DFT results

Within LDA, LaAu4Ag2 (I4/mmm) is found to have a density of states within about 0.2 eV of the Fermi level of 0.540 states/eV per atom.
Within HSE06, LaAgPt2Al2 (Cccm) is found to have a formation energy of -0.92 eV per atom.
Sn2PtSe6 (P-31m) (+1.5% biaxial (0001) strain at constant perpendicular cell length) was studied in r2SCAN+rVV10, where its lowest optical phonon at the zone centre (negative if imaginary) equals 57.71 cm⁻¹.
Within PET-MAD-S 1.6+D3(BJ) (machine-learned potential), TiSnPtS6 (R3) (at 4 GPa) (remark: without LO-TO splitting) is found to have a highest zone-center phonon frequency of 358 cm⁻¹.
BaTiNb2O8 (P-3m1) (+3% strain along [11-20], no Poisson relaxation) was studied in PBEsol, where its lowest optical phonon at the zone centre (negative if imaginary) equals -43.18 cm⁻¹, its mean electronic relative permittivity equals 4.173 and its long-wavelength refractive index (mean over directions) equals 2.043.
K4SeSO6 (P3m1) (-3% biaxial (0001) strain at constant perpendicular cell length) was studied in MS0, where its energy relative to the unstrained cell equals 10.94 meV/atom and its mean in-plane stress, positive in tension equals -2.956 GPa.
Sc2HfIn3 (P4/mmm) was studied in LDA, where its volume equals 20.4 Å³ per atom.
Within HSE06, HgZn4SSe4 (I-4m2) is found to have a lowest optical phonon at the zone centre (negative if imaginary) of 28.37 cm⁻¹.
Within rSCAN, NbMo3 (P4/mmm) is found to have a density of states within about 0.2 eV of the Fermi level of 0.518 states/eV per atom.
GaAlNP (Pmc2_1) (6 GPa) was studied in HSEsol, where its calculated smallest direct gap equals 1.225 eV.
Within OFR2, HfZrN2 (P-3m1) is found to have a density of states within about 0.2 eV of the Fermi level of 0.277 states/eV per atom.
RaSrMgMoO6 (F-43m) was studied in r²SCAN (remark: doubtful), where its hole mass (harmonic mean over directions) equals 1.687 m_e.
Within r²SCAN, LiInTe2 (P-3m1) (6 GPa) (remark: without LO-TO splitting) is found to have a highest zone-center phonon frequency of 300 cm⁻¹.
Cs3RbLi2P2 (Pm) (+3% uniaxial strain along [100]) was studied in HSE06, where its calculated smallest direct gap equals 1.577 eV.
As measured, Al0.5In0.5N (alloy, wurtzite, P63mc) has an optical gap of 2.56 eV (film, sputtered on sapphire, degenerate n-type 10^20-10^21 cm-3, Burstein-Moss shifted). InAlN2 (Pmn2_1) was studied in HSE06, where its calculated smallest direct gap equals 2.212 eV.
gamma-MoC (P-6m2) was studied in MS2, where its volume equals 10.3 Å³ per atom.
Within r²SCAN, TiSiTa2C4 (P2/m) is found to have a density of states within about 0.2 eV of the Fermi level of 0.309 states/eV per atom.
Experiment gives Bi2Te2Se (R-3m) a band gap of 0.3 eV. Bi2Te2Se (C2/m) was studied in HSE06+D3(BJ), where its calculated band gap equals 0.40 eV.
Within PET-MAD-S 1.6 (machine-learned potential), Mg3CdTe4 (P-43m) (-0.5% [111] uniaxial strain) is found to have a volume of 34.0 Å³ per atom.
Within HSE06, SrIr3B2 (P6/mmm) is found to have an elastic constant C33 of 513.9 GPa, an elastic constant C44 of 137.2 GPa, a Poisson's ratio (Hill average) of 0.244, a longitudinal speed of sound in a polycrystal of 5.594 km/s, a transverse speed of sound in a polycrystal of 3.253 km/s and an elastic Debye temperature of 450.9 K.
YFeC (P4/nmm) was studied in r²SCAN, where its density of states within about 0.4 eV of the Fermi level equals 0.772 states/eV per atom and its highest zone-centre vibration of the computed cell equals 561.3 cm⁻¹.
Within PBEsol, zincblende MgTe is found to have a mean lattice thermal conductivity at 300 K of 11.16 W/(m K) and a mean lattice thermal conductivity at 300 K with a single isotope of each element of 11.52 W/(m K).
Zn2SbN3 (Cmc21) (on the lattice of Zn2PN3) was studied in PBEsol (remark: without LO-TO splitting), where its highest zone-center phonon frequency equals 849 cm⁻¹.
HfPt2Zn (P4/mmm) was studied in OFR2, where its density of states within about 0.2 eV of the Fermi level equals 0.560 states/eV per atom.